First-principles data

Formula  Case  Functional  Remark  Change in adsorption energy from the clean surface (positive if weaker) [eV]
CH2* on Ru(0001) bearing 1.9 pre-adsorbed 1,3-cyclohexadiene (chd) molecules per nm²  1.59 nm² cell, chd: 1,3-cyclohexadiene  rev-vdW-DF2  this method missed its lab check on clean surfaces; the clean surface's cell may differ in width  0.14
CH3O adsorbed on Mo(321) precovered with 1.2 C6H6 per nm²  1.67 nm² cell  rev-vdW-DF2  this method missed its lab check on clean surfaces; the clean surface's cell may differ in width  0.01